Computed values

first transition state in the aqueous oxidation of the Si-Ge bond of SiH(GeH3)(OH)-GeH3 (a cluster model of SiGe) by H2O2 with HCl, 3 further explicit waters, etchant at 1 mol/L, its parts already together, multistep oxidation; at this point: Si-O forms and H transfer | B3LYP-D4/C-PCM | distance between the central Si and the leaving Ge 2.388 Å | magnitude of the unstable-mode frequency 293 cm⁻¹ | internuclear distance of the nascent Si–O bond 1.918 Å | attack angle relative to the bond to the leaving group 95 deg
hydroxylated β-Ga<sub>2</sub>O<sub>3</sub>(010) surface with 5.8 terminal and 5.8 bridging OH groups per nm², surface O atom (bonded to 2 Ga, and to Ga of the adsorbate; 1.8 Å below the adsorbate-free surface's top heavy atom) beside the adsorbed product of the step O-GaEt2* + H2O → O-GaEt(OH)* + C2H6 (earlier: GaEt3 binds at O-H and loses Et as C2H6), coverage 0.73 per nm² | r²SCAN+rVV10 (remark: the product may have lower forms) | minimum O–Ga bond length 1.85 Å | length of the longest oxygen–gallium bond 1.93 Å | distance from surface O to the bonded Ga atom of the adsorbate 1.85 Å
an extra Mo atom in amorphous SrTiO3, charge +4, mean over cells | HSE06 on r²SCAN geometries (remark: not checked against measurements; a learned potential made the glass; a saddle is unconfirmed; a lower path may be missing) | barrier for 10 Å migration out of its deepest site 5.48 eV
rutile SnO<sub>2</sub> [P4<sub>2</sub>/mnm], Al<sub>Sn</sub>–Al<sub>Sn</sub> pair, in its lowest form at each charge | DFT-HSE06 (remark: the pair may not be bound; not checked against measurements) | relaxation volume in charge state -2 with the Fermi level at the valence band maximum -13.9 Å^3 | V<sub>rel</sub> (q = -2, E<sub>F</sub> = CBM) -31.6 Å^3 | rate of change of the formation energy with equibiaxial tensile strain in (001), charge -2, Fermi level at the top of the valence band 144 meV/% | dE^f/dε under [100] uniaxial tension, charge state -2, E<sub>F</sub> = E<sub>V</sub> 30 meV/%
B interstitial in a-TaB<sub>2</sub>, relaxed from the largest voids, mean over sites | PBEsol on r²SCAN geometries (remark: the same calculation in r2SCAN missed its lab check; a learned potential made the glass; single hops understate the barrier to diffusion) | minimum single-hop barrier 0.96 eV | solution energy at the saddle point of the lowest-barrier hop, relative to bulk B 1.16 eV
CuAl2 [I4/mcm], randomly placed Ru atoms on Cu sites, 11.9 per 100 lattice sites, or 36% of the Cu sites, atoms at rest, averaged over directions | r²SCAN + Kubo-Greenwood on PBEsol geometries | ρ<sub>0</sub> 58.2 μΩ-cm | ratio of residual resistivity ρ<sub>0</sub> to defect content 4.9 μΩ cm per % of sites
rhombohedral Bi2Se3 [R-3m], N on Se's site, on the 6c site with 3 Bi neighbours at a mean 2.85 Å | DFT-HSE06 (remark: spin-orbit coupling matters here, and is left out; a charge may not be stable; an unsure finite-size correction; this method missed its lab check) | trap level E<sub>t</sub> − E<sub>v</sub> (−1/+5) 0.07 eV | trap depth E<sub>c</sub> − E<sub>t</sub> (−1/+5) 0.77 eV
H<sub>2</sub>O* → OH* + H* on ethylbenzene-precovered Ru(10-15) (1.8 molecules/nm²), 1.69 nm² cell, PhEt: ethylbenzene | rev-vdW-DF2 (remark: not checked against measurements) | ΔE<sub>rxn</sub> (species adsorbed separately) -0.88 eV
HfO<sub>2</sub> [Pca2<sub>1</sub>], Sc<sub>Hf</sub>–C<sub>O</sub> pair, in its lowest form at each charge | DFT-HSE06 (remark: the supercell may bias an open shell's anisotropy; not checked against measurements) | thermodynamic transition level ε(+2/-1) relative to the valence band maximum at a hydrostatic volumetric strain of -1.5% 3.349 eV | thermodynamic transition level ε(+2/-1) relative to the valence band maximum at a hydrostatic volumetric strain of +1.5% 3.321 eV | thermodynamic transition level ε(+2/-1) relative to the valence band maximum under -2% biaxial strain in the (001) plane 3.282 eV | thermodynamic transition level ε(+2/-1) relative to the valence band maximum under +2% biaxial strain in the (001) plane 3.360 eV | CTL (+2/-1) referenced to the valence band edge at -1% strain, uniaxial loading along [100] 3.298 eV | CTL (+2/-1) referenced to the valence band edge at +1% strain, uniaxial loading along [100] 3.364 eV
Ge, Sb<sub>Ge</sub>–P<sub>Ge</sub> pair, net spin 1 μB at charge +1 and 0 μB at charge 0 | HISS (remark: one charge is never the lowest (negative U); it has rearranged away from the named sites; the pair isn't bound at some charges; one vibration describes it poorly; from an extrapolated curve; such barriers missed their lab check, and real ones can be far lower) | E<sub>b</sub>,n (classical, CC diagram, q = +1 before capture) 0.01 eV | activation barrier for capture of an electron at charge +1, Marcus model 0.00 eV | Marcus barrier for hole capture in charge state 0 0.00 eV
TaN [P-6m2], WC-type structure, in shear on (11-20) along [0001], other stresses relaxed | DFT-r2SCAN (remark: past the first instability in r2SCAN) | minimum acoustic wave modulus ρv_min² (17.5% shear strain) -10.0 GPa | minimum acoustic wave modulus ρv_min² (21% shear strain) -244.1 GPa
gaseous SiOI, name: iodooxosilicon | binary-encounter-Bethe (BEB) theory on G0W0 levels//ωB97X-D3(BJ) (remark: not checked against measurements) | electron-impact total ionization cross section (TICS) at 10 eV 0.0236 Å² | electron-impact total ionization cross section (TICS) at 12 eV 0.504 Å² | electron-impact total ionization cross section (TICS) at 15 eV 2.06 Å² | electron-impact total ionization cross section (TICS) at 20 eV 4.45 Å² | electron-impact total ionization cross section (TICS) at 30 eV 7.42 Å² | electron-impact total ionization cross section (TICS) at 50 eV 9.49 Å²
reaction Al(CH3CH(CH2)CH3)2I* → Al(CH3CH(CH2)CH3)I* + CH3CH(CH2)CH3* on Al/Cu-terminated η2-CuAl(001) (axes b < c < a) | optB88-vdW//rev-vdW-DF2 (remark: this method puts whole depositions too far uphill) | ΔE<sub>rxn</sub> (species adsorbed separately) -0.25 eV
antipolar Pbca phase of HfO<sub>2</sub> with Be substituted on 3.12% of the cation sites and 1.56% of the O sites vacant for charge compensation, clamped to the polar phase's (111) plane at -2% biaxial strain, in its own lowest orientation, one quasi-random Hf31BeO63 cell | DFT-r2SCAN (remark: not checked against measurements) | total energy difference with respect to the Pca2_1 ferroelectric film -17.7 meV per formula unit
wurtzite GaN [P63mc], Mn on Ga's site next to interstitial F, charge +1, spin 1, about Cs symmetry, nucleus: N with 1 Mn at 1.90 Å and 3 Ga at 1.97 to 2.10 Å, 1.9 Å from the atom with the most spin, mean of 2 alike | DFT-HSE06 (remark: may be spin-contaminated) | principal component of A(¹⁴N) with the smallest absolute value 0.75 MHz | intermediate-magnitude principal value of the ¹⁴N hyperfine tensor 2.07 MHz | largest-magnitude principal component of the nitrogen-14 hyperfine interaction -14.1 MHz | core-polarization contribution to the ¹⁴N isotropic hyperfine coupling constant 5.87 MHz
SiH3Cl adsorbed on Si-terminated TaSi2(10-12) precovered with 7.9 Br per nm², 1.53 nm² cell | rev-vdW-DF2 (remark: the surface itself rearranges; an adsorbed state may be short-lived; the layer has a lower arrangement that the search missed; may include a further rebuilding of the surface) | net QTAIM charge on the adsorbate 0.00 e | change in work function due to adsorption -0.17 eV | largest harmonic frequency of the adsorbed species 2201 cm⁻¹
beta-Si<sub>3</sub>N<sub>4</sub>, Hf<sub>Si</sub>–B<sub>Si</sub> pair, charge 0, spin 1/2, about Cs symmetry, nucleus: Si with 4 N at 1.69 to 1.76 Å, 1.76 Å from the atom with the most spin | DD-PBE0 on HSE06 geometries (remark: the isotropic part lacks core polarization) | isotropic part of the ²⁹Si hyperfine tensor 23.8 MHz | ²⁹Si dipolar hyperfine coupling T (A∥ = a<sub>iso</sub> + 2T) 0.41 MHz
ZrO<sub>2</sub>:Sn (Pca2₁, Sn on 6.25% of cation sites), (111) film at -2% biaxial strain, one quasi-random Zr30Sn2O64 cell, lowest unconstrained path found for polarization reversal in 32 formula units | DFT (LDA) (remark: not checked against measurements) | polarization switching barrier 23.9 meV per formula unit
amorphous oxide of In and Ga in the atomic ratio 2:1, O atom (bonded to 4 In; 3.49 Å from the defect) at interstitial H (charge -1; as a hydroxyl; nearest metals In at 2.5 Å, In at 2.6 Å, In at 2.7 Å, Ga at 2.8 Å and Ga at 3.1 Å) | DFT-r2SCAN (remark: such values missed their lab check; a learned potential made the glass; metals trap two of the electrons, and in HSE06 such forms are almost never as stable as charge +1; includes a lasting rearrangement of the glass) | ¹⁷O C_Q -2.30 MHz | asymmetry parameter η of the electric field gradient tensor 0.69
amorphous InGaZnO<sub>4</sub> (a-InGaZnO<sub>4</sub>), In atom (neighbours O at 2.04, 2.06, 2.13, 2.19 and 2.20 Å; nearest metal Ga at 2.85 Å; 7.24 Å from the defect) at an O vacancy holding one H (charge 0; as H on metal; the missing O was bonded to 1 In, 1 Ga and 2 Zn; nearest metals Zn at 2.0 Å, Zn at 2.0 Å, Ga at 2.5 Å, In at 2.6 Å and Ga at 3.3 Å) | HSE06 on r²SCAN geometries (remark: a learned potential made the glass; this form is never the stable one in HSE06) | s-projected atomic spin population (PAW sphere) 0.002 electrons | p spin population ρ<sub>p</sub> inside the atom's PAW sphere 0.000 electrons | d-projected spin population within the atomic PAW sphere 0.001 electrons
non-crystalline ZrF<sub>4</sub>, reaction Zr(OCH3)3* + F* → Zr vacancy + ZrF(OCH3)3(g) at a top Zr atom (originally bonded to 6 F), 1.39 nm² cell | ωB97M-V//r²SCAN+rVV10 (remark: not checked against measurements; a state may be metastable; one site of one small amorphous model) | desorption energy of the etching product 3.73 eV
3C-SiC, v<sub>C</sub>–Al<sub>Si</sub> pair, 3C polytype, charge 0, spin 1/2, about Cs symmetry, nucleus: Al with 3 C at 1.96 to 1.97 Å, part of the defect, 3.1 Å from the atom with the most spin | r²SCAN on HSE06 geometries (remark: the isotropic part lacks core polarization) | isotropic hyperfine parameter a for ²⁷Al -11.9 MHz | ²⁷Al dipolar hyperfine coupling b (A<sub>∥</sub> = a<sub>iso</sub> + 2b) 1.34 MHz
galena (PbS) [Fm-3m], Ru on Pb's site | r²SCAN+rVV10 with HSE06 band edges (remark: such peaks were too low in GaN; this method missed its lab check on levels) | emission peak energy for radiative hole capture in charge state 0 0.40 eV
GaAs, Zn<sub>i</sub> defect, charge +1, 1 unpaired electron | DFT-r2SCAN | interatomic separation r(Zn-As) for the 4 As atoms closest to Zn 2.53 Å | radial force constant k<sub>r</sub> between Zn and each of its 4 nearest As neighbours 3.1 eV/Å² | interatomic separation r(Zn-Ga) for the 6 Ga atoms closest to Zn 2.92 Å | radial force constant k<sub>r</sub> between Zn and each of its 6 nearest Ga neighbours 1.4 eV/Å²